First-principles data

Q: What does one-shot HSE06 on r2SCAN+rVV10 orbitals and geometries give for a free-standing (001) film of 6 cation layers cut from monoclinic (P21/c) ZrO2 (2×1 cell, bare, doped with 1 N for O and 1 F for O per 54 Å² cell, dopants in the outermost cation layer) (remark: the same calculation in r2SCAN+rVV10 missed its lab check)?
A: The dopant segregation energy with respect to the film centre (negative if favourable) is -0.840 eV per N.

Task: estimate the rev-vdW-DF2 result for the reaction CH3N* → CH2N* + H* on Al-terminated NiAl(100).
Answer: C-H separation at the saddle point for the dissociating bond 1.63 Å, transition-state imaginary-mode wavenumber with immobile slab atoms, sign dropped 619 cm^-1, net atomic Bader charges summed over the adsorbate in the transition state -1.66 e and zero-point energy contribution to the forward activation barrier -0.15 eV

Task: estimate the HISS result for F at an O vacancy near the interface of a Hf0.5Zr0.5O2/SiO2 stack on Si(001) (0.1 Å into the amorphous SiO2 from interface 2, the first interface of SiO2 with Hf0.5Zr0.5O2) (remark: one site in one model; shallow levels aren't counted).
Answer: defect charge stable across the Si bandgap 1 e

Task: estimate the rev-vdW-DF2 result for an ordered monolayer of the phosphonic acid C6H7O3P (R-PO(OH)2 → RPO3H* + ½ H2, R = phenyl) on bare Nb(110) (4.34 molecules per nm², 2 per cell) (remark: not checked against measurements).
Answer: monolayer formation energy per molecule from the uncoated substrate and the vapor (negative values favorable) -3.36 eV, reaction energy per unit area relative to the uncoated surface and gas-phase molecules (negative = favorable) -14.6 eV/nm² and work function of the surface without the monolayer 4.68 eV

Q: What does PBE0-D3(BJ) on r2SCAN+rVV10 geometries give for the reaction Si-O + NH3 → Si-NH2 + H-O of one molecule with one Si-O bond in Si30B8O72 model of borosilicate glass with four B for every 15 Si (at one 1.63 Å bond picked for a low transition state and for a low product, with the attacked Si bonded to 4 O, and the leaving O to 1 B and 1 Si at an angle of 137° to the bond) (remark: not checked against measurements; the glass is a bond-switching model)?
A: The ΔE(free molecule + empty glass → pre-reaction complex) is -0.27 eV.

Task: estimate the r2SCAN+rVV10 result for one adsorbed Zn atom on the bare (100) surface of TiC (remark: this method missed its lab check on metal adatoms).
Answer: E_ads (vs. isolated atom, negative = bound) -0.424 eV

Q: What does r2SCAN ΔSCF on r2SCAN+rVV10 geometries give for a surface Hf atom (bonded to 6 O, and to N of the adsorbate; 1.2 Å below the adsorbate-free surface's top heavy atom) beside intact adsorbed NF3 on hydroxylated monoclinic HfO2 (001) facet with 7.6 μ-OH groups per nm² (0.95 nm⁻² coverage) (remark: its lab check passed, but had no case like this; at best metastable, as a reacted form is lower; less sure for a transition metal in a compound)?
A: The Hf 4f7/2 binding energy shift relative to the substrate peak is 0.02 eV, the initial-state Hf 4f7/2 chemical shift referenced to the substrate signal is -0.20 eV and the screening component of the substrate-referenced hafnium 4f7/2 binding-energy shift is 0.22 eV.

Task: estimate the HSE result for a defect pair of a Ge substitutional on Si and a S substitutional on O in α-quartz SiO2 (charge -1, spin 1/2, about C1 symmetry, nucleus: S with 1 Si at 2.03 Å and 1 Ge at 2.39 Å, part of the defect, 2.39 Å from the atom with the most spin) (remark: a lower, rearranged state exists; the isotropic part lacks core polarization).
Answer: isotropic hyperfine parameter a for ³³S 49.6 MHz and b(³³S) [A∥ = a + 2b] 32.8 MHz

Task: estimate the r2SCAN+rVV10 result for the removal of one surface atom as CCl4(g) on 4H-SiC(000-1), with one H on each top C atom, after replacing 12.2 H per nm² by Cl (0.98 nm² cell) (remark: not checked against measurements; a rebuilt layer, which a real surface needn't reach; an upper bound; on the hexagonally stacked one of this polytype's two terraces).
Answer: lowest-energy removal cost among the sites examined, any ligands taken off the surface 10.36 eV

Q: What does GGA-PBEsol give for the 8-formula-unit SrZrO3 perovskite supercell with 1 Zn substituted for Sr (relaxed to zero stress, space group Pm, pseudocubic lattice a ≤ b ≤ c) (remark: not checked against measurements; includes local shifts around the defects)?
A: The mean Zr polar displacement ⟨ua⟩ is 0.026 Å, the mean Zr polar displacement ⟨ub⟩ is 0.000 Å and the average polar displacement of Zr along c is 0.063 Å.

Q: What does r2SCAN ΔSCF give for a Zn atom (neighbours O at 1.96, 1.96 and 2.05 Å; H at 1.68 Å; nearest metal Zn at 2.61 Å; 1.68 Å from the defect) at an O vacancy holding one H (charge -1; as H on metal; the missing O was bonded to 4 Zn; nearest metals Zn at 1.6 Å, Zn at 1.7 Å, Zn at 1.7 Å, Zn at 2.2 Å and Zn at 3.5 Å) in amorphous Ga-Zn oxide (Ga:Zn = 1:5) (remark: not checked against measurements; a learned potential made the glass; metals trap two of the electrons, and in HSE06 such forms are almost never as stable as charge +1; without the cell's charged background, about 0.2 eV higher per unit of positive charge)?
A: The Zn 2p core-level binding energy shift relative to the Zn average in the defect-free film is 0.35 eV.

Q: What does binary-encounter-Bethe (BEB) theory on G0W0 levels//ωB97X-D3(BJ) give for gaseous TiF4(py) (name: tetrafluoro(pyridine)titanium) (remark: not checked against measurements)?
A: The total electron ionization (EI) cross-section maximum is 20.1 Å² and the electron energy at the peak of the ionisation cross section is 94 eV.

Q: What does r2SCAN molecular dynamics give for one impact of a neutral 25 eV Ar atom on Si(111), with one CH3 on each top Si atom (incident along the normal, on a line that passes 1.03 Å from H 2.3 Å above the top and 1.30 Å from H 2.3 Å above the top, slab at 0 K, depths below the host's highest atom, negative above it) (remark: one trajectory, not a mean)?
A: The distance of the incident particle from the nearest target atom 1.2 fs into the simulation is 2.96 Å, the distance of the incident particle from the nearest target atom 7.1 fs into the simulation is 2.37 Å, the distance of the incident particle from the nearest target atom 13.1 fs into the simulation is 1.90 Å, the distance of the incident particle from the nearest target atom 19.4 fs into the simulation is 1.70 Å, the distance of the incident particle from the nearest target atom 26.2 fs into the simulation is 1.67 Å and the distance of the incident particle from the nearest target atom 33.6 fs into the simulation is 2.05 Å.

Task: estimate the GGA-PBEsol result for polar orthorhombic (Pca21) HfO2 with Sc on 6.25% of the cation sites and compensating vacancies on 1.56% of the O sites (ε = +1% (biaxial), (001) film, Hf30Sc2O63 SQS supercell, uniform P reversal, oxygen moving across the cation planes via a Pbcm structure) (remark: not checked against measurements).
Answer: ferroelectric switching barrier 167.6 meV per formula unit, ΔE(reversed − initial), same dopant site occupancy 1.9 meV per formula unit and Ps = ΔP/2 along the c axis 67.9 μC cm⁻²

Q: What does r²SCAN give for an O atom (bonded to 1 In and 2 Ga; 3.55 Å from the defect) at interstitial H (charge -1; as H on metal; nearest metals Ga at 1.7 Å, In at 2.2 Å, Ga at 2.8 Å, Zn at 2.9 Å and In at 3.0 Å) in amorphous indium gallium zinc oxide with an atomic ratio of In:Ga:Zn = 2:3:1 (remark: such values missed their lab check; a learned potential made the glass; usually not the lowest form at this charge; includes a lasting rearrangement of the glass)?
A: The electric quadrupole coupling constant C_Q of the O-17 nucleus is 3.53 MHz and the EFG tensor asymmetry is 0.53.

Task: estimate the r²SCAN result for a defect pair of a F substitutional on O and the In vacancy in bixbyite In2O3 in Ia-3 (6-fold O-coordinated In site, mean distance 2.19 Å, total magnetic moment 2 μB for q = +2 and 1 μB for q = +1) (remark: the same atoms are lower as another defect; one charge would lose its carrier to a band; such values missed their lab check).
Answer: effective vibrational energy ħΩ of the charge +2 state along the +2/+1 configuration coordinate 23 meV, Franck–Condon shift dFC in charge state +1, from the geometry of charge state +2 0.68 eV, HR factor, q = +1, starting at the q = +2 geometry 18, effective vibrational energy ħΩ of the charge +1 state along the +2/+1 configuration coordinate 31 meV and full width at half maximum of the emission band at 0 K for electron capture at charge +2 0.43 eV

Q: What does RPBE on rescaled r2SCAN geometries give for interstitial N in Re in P63/mmc (under 1 bar of N2, if no compound forms) (remark: the same calculation in r2SCAN missed its lab check on heats of solution)?
A: The log10 of the equilibrium concentration of dissolved N in atoms per host atom at 100 °C is -14.2, the log10 of the equilibrium concentration of dissolved N in atoms per host atom at 400 °C is -9.9 and the log10 of the equilibrium concentration of dissolved N in atoms per host atom at 800 °C is -7.9.

Task: estimate the DFT-LDA result for a parallel heterobilayer of MgCl2 on PtS2 with AbC BcA stacking (stacking sequence read from the bottom up, capital letters denote anions, lattice-matched by strain) (remark: not checked against measurements).
Answer: computed VBM–CBM gap 1.7 eV

Q: What does r2SCAN on r2SCAN+rVV10 geometries give for the reaction As-As + H2 → As-H + H-As of one molecule with one As-As bond in a-As2Se3 (averaged over 2 representative bonds) (remark: barely checked against measurements; a learned potential made the glass; probably about 0.2 eV too low, to judge by coupled cluster on molecules; many such bonds gave no path)?
A: The saddle-point energy (isolated molecule + pristine glass taken as zero) is 1.97 eV and the ΔE‡ relative to the molecule's lowest minimum beside the bond is 1.76 eV.

Q: What does r²SCAN give for an Ag substitutional on In in zinc-blende InP (ground-state configuration in each charge state)?
A: The acceptor ionization energy (0/-1) is 0.22 eV, the shift per unit pressure of the (0/-1) defect level measured from the valence band edge, ET − EV is 0 meV/GPa and the ∂(E_CBM − ε(0/-1))/∂P is 85 meV/GPa.

Task: estimate the PBE0-D3(BJ)//ωB97X-D3(BJ) result for Al(N(CH3)2)3 + Si2H6 → Al(N(CH3)2)2(SiH3) + SiH3N(CH3)2 (silylation, gas phase) (remark: not checked against measurements).
Answer: reaction enthalpy ΔHr (298 K) 24.6 kJ/mol

Task: estimate the ωB97M-V/SMD//B3LYP-D4 result for the aqueous cleavage of the Si-O bond of Si(CH3)2-O in the ring Si(CH3)2O(SiH2O) (a cluster model of a low-k organosilicate) by HF with H3O⁺ (alternative to the most favorable pathway found, direct with no intermediate adduct, 3 additional explicit H₂O, 1 M preformed etchant complex) (remark: this method missed its lab check).
Answer: maximum Gibbs energy rise from the reactants or any minimum to a later transition state at 25 °C 41.1 kJ/mol

Q: What does harmonic transition-state theory on RPBE//rev-vdW-DF2 give for Hf(NH)Br3(a) → HfBr3(a) + NH(a), HfN(100), Hf/N termination (remark: only an estimate, as no saddle converged)?
A: The log10 of the forward rate constant in s⁻¹ at 200 °C is -13.4, the log10 of the forward rate constant in s⁻¹ at 300 °C is -8.9, the log10 of the forward rate constant in s⁻¹ at 400 °C is -5.7 and the 300 °C reverse rate constant per site at unit coverages, log10(k/s⁻¹) is 7.7.

Q: What does HSE give for near-interface O vacancy in SiO2/Si(001) (5.9 Å into the amorphous SiO2 from interface 1, total charge 0, reaction: Si-Si + a free H atom → Si• + H-Si, or a bridge of H) (remark: one path at one site in one model; an end point may not be fully relaxed; may include a change elsewhere in the stack; the path dips below its start; not checked against measurements)?
A: The reaction energy, ΔE is -0.80 eV.

Q: What does r2SCAN on r2SCAN+rVV10 geometries give for an Al atom (bonded to 3 O and Al of the surface) of the adsorbed product of the step O-H* + (O)2AlEt* → (O)3Al* + C2H6 (earlier: AlEt3 monomer binds at O-H and loses Et as C2H6, then the grafted group loses Et as C2H6 to another O-H) on hydroxylated α-Al2O3(0001) surface with 15.3 bridging OH groups per nm² (0.73 nm⁻² coverage) (remark: the product may have lower forms)?
A: The Bader atomic charge q(Al) in the electronic ground state is 2.47 e, the Bader charge of Al with the core hole (hole charge included) is 2.88 e and the number of electrons gained by the adsorbate on core-hole formation from Bader analysis, which overestimates the charge transfer is 0.59.

Task: estimate the B3LYP-D4/C-PCM result for IM2 (aqueous Si–O cleavage by H2PO4⁻, Si(OSiH3)(OH)2-OH cluster model of SiO2) (3 further explicit waters, etchant at 1 mol/L, associative path; at this point: adduct).
Answer: Si–O(leaving group) distance 2.010 Å

Q: What does r2SCAN-D4//ωB97X-D3(BJ) give for gaseous W(PF3)4 (name: tetrakis(trifluorophosphine)tungsten) (remark: not checked against measurements)?
A: The VIE is 8.70 eV, the ionization energy (adiabatic) is 8.21 eV, the electron affinity at the fixed neutral geometry is 2.24 eV, the electron affinity (adiabatic) is 2.65 eV and the anion vertical electron detachment energy (VEDE) is 2.90 eV.

Q: What does r²SCAN give for an additional chromium atom in the amorphous Si3N4 matrix (EF − E_VBM = Eg/2) (remark: not checked against measurements; a learned potential made the glass; no lower charge was tried; the guest binds to a flaw of the glass in some cells)?
A: The equilibrium charge state is 0.00 e.

Q: What does transition-state theory with Eckart tunneling on r2SCAN-D4//ωB97X-D3(BJ) give for the addition channel of the gas-phase MoO2Cl2 + GeH4 reaction leading to Mo(GeH3O)(OH)Cl2 (remark: not checked against measurements; needs a change of spin, so may be far slower; may be far slower at low pressure; a path in another spin may be far faster)?
A: The log10 of the singlet-channel high-pressure limiting rate coefficient in cm³ molecule⁻¹ s⁻¹ at 100 °C is -34.8, the log10 of the singlet-channel high-pressure limiting rate coefficient in cm³ molecule⁻¹ s⁻¹ at 200 °C is -30.3, the log10 of the singlet-channel high-pressure limiting rate coefficient in cm³ molecule⁻¹ s⁻¹ at 300 °C is -27.3 and the log10 of the singlet-channel high-pressure limiting rate coefficient in cm³ molecule⁻¹ s⁻¹ at 400 °C is -25.2.

Task: estimate the r2SCAN on r2SCAN+rVV10 geometries result for a C atom (bonded to O and Co) of intact adsorbed Co(CO)3(NO) on clean Cu(111) surface (1.14 nm⁻² coverage).
Answer: Bader atomic charge q(C) in the electronic ground state 1.04 e, Bader charge of C with the core hole (hole charge included) 0.40 e and number of electrons gained by the adsorbate on core-hole formation from Bader analysis, which overestimates the charge transfer 0.91

Task: estimate the r²SCAN result for a defect pair of a F substitutional on O and a La substitutional on Zr in HfZrO4 in Pc (ordered alloy, ground-state structure in each charge state) (remark: not checked against measurements).
Answer: relaxation volume ΔV_rel of the 0 charge state 13.2 Å3, biaxial strain coefficient of the formation energy, (001) plane, tensile strain positive, charge state q = 0 -238 meV/% and strain derivative of the defect formation energy under uniaxial tension along [100], charge state 0 -68 meV/%

Task: estimate the r²SCAN result for an In atom (bonded to 6 O at 2.08 to 2.23 Å) in amorphous InZnO_x (In/Zn = 5/1) (quenched sample no. 3, free of defects) (remark: such values missed their lab check, which had only other elements; a learned potential made the glass).
Answer: indium-115 quadrupolar coupling C_Q 141 MHz and EFG tensor asymmetry 0.59